Calculated properties

HSE06 predicts that FrCs₃Cl₄ (Cmmm) (remark: doubtful) has a hole conductivity effective mass (directional harmonic mean) of 1.831 m_0. LDA gives TiPb2O6 (P-31m) a hole conductivity effective mass (directional harmonic mean) of 0.639 m_0. TASK predicts that Na2MgI4 (I4/mmm) has a hole conductivity effective mass (directional harmonic mean) of 1.101 m_0. rSCAN predicts that Si3Ge2Sn (I-4m2) has a hole conductivity effective mass (directional harmonic mean) of 0.140 m_0. revTPSS gives calcium thioaluminate (I422) (remark: doubtful) a hole conductivity effective mass (directional harmonic mean) of 1.115 m_0. SOGGA predicts that yttrium(III) selenide (R-3c) has a hole conductivity effective mass (directional harmonic mean) of 0.401 m_0, a polycrystalline shear modulus in the Voigt-Reuss-Hill approximation of 18.88 GPa, a Hill Young's modulus E_H of 51.62 GPa, a c11 of 88.88 GPa and a c12 of 58.84 GPa. r2SCAN+rVV10 gives Mg₂HgI₄ (R-3m) a hole conductivity effective mass (directional harmonic mean) of 1.864 m_0. r2SCAN gives ordered In₀.₄Ga₀.₂Al₀.₄As (I-4m2) a hole conductivity effective mass (directional harmonic mean) of 0.158 m_0. LDA predicts that ordered Sn₀.₇₅Ge₀.₂₅Se (Cm) has a hole conductivity effective mass (directional harmonic mean) of 0.231 m_0, an excess enthalpy over a mechanical mixture of I4/m GeSe and I4/m SnSe of 4.756 meV/atom, a polycrystalline shear modulus in the Voigt-Reuss-Hill approximation of 7.41 GPa, a Hill Young's modulus E_H of 19.80 GPa, a highest phonon frequency at q = 0 for the cell used in the calculation of 229.1 cm⁻¹ and a Poisson's ratio ν_H in the Hill approximation of 0.336. WC predicts that ordered Ga₀.₂Al₀.₈N (I4/m) has a hole conductivity effective mass (directional harmonic mean) of 0.634 m_0. r2SCAN+rVV10 gives GeIBr₂ (C2/m) a hole conductivity effective mass (directional harmonic mean) of 2.183 m_0. r2SCAN predicts that BaPdO₃ (C2/m) (remark: doubtful) has a hole conductivity effective mass (directional harmonic mean) of 2.414 m_0.